First-principles data

We ran PET-OMAD-S (machine-learned potential) on Zr4AlGe (space group No. 97) and found that its volume is 19.8 Å³ per atom.